formula & system & theory & remark & result \\
\hline
previously bare (111) facet of bixbyite-phase In$_2$O$_3$ on which O atoms at an areal density of 1.7 nm⁻² have each been replaced with 2 F & removal of one surface atom as InF3(g), 1.78 nm² cell & RPBE//r2SCAN+rVV10 & not checked against measurements; an upper bound & removal energy (at the easiest site found, with any ligands taken from the surface) 4.88 eV \\
gas-phase dissociative ionization e⁻ + ScH(OMe)2 → Sc(OMe)2 + H⁺ + 2 e⁻ & - & ωB97M-V//ωB97X-D3(BJ) & not checked against measurements & thermochemical threshold energy at 0 K 16.58 eV \\
(110) face of bare molybdenum & ordered monolayer of the alcohol C18H38O (R-OH → RO* + ½ H2, R = octadecyl), 4.09 molecules per nm², 2 per cell & rev-vdW-DF2 & - & number of gauche bonds in the tails 0 per cell; mean number of bonds to the surface 3 per molecule; mean bond length from the molecule's O to the surface's Mo 2.21 Å \\
the first transition state in the aqueous cleavage of the Si-C bond of Si(OH)3-CH2SiH3 (a cluster model of SiC or SiCO) by HF2⁻ & 3 further explicit waters, etchant at 1 mol/L, associative path; at this point: Si-F forms & ωB97M-V/SMD//B3LYP-D4 & - & Si-C Wiberg bond order (bond to the leaving group) 0.76; intrinsic atomic orbital charge on the central Si 1.81 e; intrinsic atomic orbital charge on the leaving C -1.12 e; Si-F Wiberg bond order (forming bond) 0.20 \\
bare copper(111) & H2O adsorbed on a full inhibitor layer of acetylacetone (enol) (bound by Hacac → C5H7O2* + ½ H2; 2.7 per nm²), 1.48 nm² cell & transition-state theory on optB88-vdW//r2SCAN+rVV10 & r2SCAN+rVV10 missed its lab check on layers' densities and losses; includes a rearrangement of the surface & Arrhenius activation energy of molecular desorption (250 °C) 0.63 eV; log10 of the rate constant of molecular desorption in s⁻¹ (150 °C) 9.5; log10 of the rate constant of molecular desorption in s⁻¹ (250 °C) 10.9; log10 of the rate constant of molecular desorption in s⁻¹ (350 °C) 11.9; log10 of the rate constant of molecular desorption in s⁻¹ (450 °C) 12.6 \\
a-Al$_2$O$_3$ functionalized with OH at 7.2 groups/nm² & surface O atom (bonded to H and Al, and to C of the adsorbate; 1.4 Å below the adsorbate-free surface's top heavy atom) beside intact adsorbed CH2, coverage 0.90 per nm² & r2SCAN ΔSCF on r2SCAN+rVV10 geometries & one small patch, and a learned potential made the glass; the surface is metastable, as it has a lower form; at best metastable, as a reacted form is lower; a bond of the surface opens & core-level O 1s binding energy (from the vacuum level of the adsorbate-free surface, calibrated to one measured line) 538.23 eV; core-level O 1s binding-energy shift (relative to the substrate's own line) 2.20 eV; initial-state part of the O 1s shift (relative to the substrate's own line) 1.53 eV; final-state (screening) part of the O 1s shift (relative to the substrate's own line) 0.67 eV \\
Au adatom defect in free-standing monolayer WS$_2$ (2H phase) & - & rev-vdW-DF2 & not checked against measurements & formation energy when neutral (from fcc Au) 2.54 eV \\
the gas-phase dissociative ionization e⁻ + MgH(OiPr) → MgH⁺ + OiPr + 2 e⁻ & - & PBE0-D3(BJ)//ωB97X-D3(BJ) & not checked against measurements & thermochemical threshold energy at 0 K 11.00 eV \\